Computed values

the gas-phase reaction GeMe2F2 → GeMe2F + F by PBE0-D3(BJ) -> Ge-F distance to the leaving ligand in the reactant 1.733 Å, total Wiberg-Mayer bond order to the leaving ligand 0.66, relaxed force constant of the bond that breaks 424 N/m, Bader charge on the leaving ligand in the reactant -0.74 e, electronic dissociation energy to unrelaxed fragments 558 kJ/mol